Calculated properties

Ba2 Bi4 Pt1 in Amm2 | DFT (r2SCAN) | energy of formation -0.74 eV/atom